{"formula": "Sc3Zn2Ga", "sg": "P-3m1", "case": "(11-20) surface, 7.0 Å film", "xc": "PBEsol", "work function [eV]": 4.0}
{"formula": "Fe3As", "sg": "P63/mmc", "case": "(0001) surface, 6.3 Å film", "xc": "BEEF-vdW", "net magnetization [Bohr magnetons per atom]": 2.0}
{"formula": "HfPtZn", "sg": "Cmcm", "xc": "PET-MAD-S 1.6 (machine-learned potential)", "bulk modulus K [GPa]": 152}
{"formula": "Cd2ZnTe3", "sg": "Cc", "case": "(010)-oriented surface, film thickness 20.2 Å", "xc": "PET-OMat-S+D3(BJ) (machine-learned potential)", "surface energy [J/m²]": 0.4}
{"formula": "Sn2Se3", "sg": "R-3c", "xc": "PET-OMAD-S (machine-learned potential)", "E_f [eV atom⁻¹]": -0.3}
{"formula": "VMo4", "sg": "R-3m", "case": "(0001)-oriented surface, film thickness 4.5 Å", "xc": "mBEEF", "work function [eV]": 3.7}
{"formula": "HfSc7As4", "sg": "I-42m", "xc": "SevenNet-0 (machine-learned potential)", "average volume per atom [Å3/atom]": 20}
{"formula": "HfTeH2", "sg": "R3m", "case": "(11-20)-oriented surface, film thickness 5.3 Å", "xc": "r²SCAN", "conduction band minimum below the vacuum level [eV]": 4.0}
{"formula": "B5N4As", "sg": "I-4m2", "xc": "SG4", "density of states within about 0.4 eV of the Fermi energy [states/eV per atom]": 0.073}
{"formula": "Ti4Bi3Sb", "sg": "R3", "xc": "vdW-DF-C09", "remark": "doubtful: it includes the strain energy of another functional's geometry", "E_f [eV atom⁻¹]": -0.3}
{"formula": "Ni6SiS2", "sg": "I4mm", "xc": "PBEsol", "average volume per atom [Å3/atom]": 12}
{"formula": "Cd2SnBr6", "sg": "C2/m", "case": "point defect In_{Cd}, 1 in every 8 substituted", "xc": "HSE06+D3(BJ)", "energy of substitution [eV]": 1.0}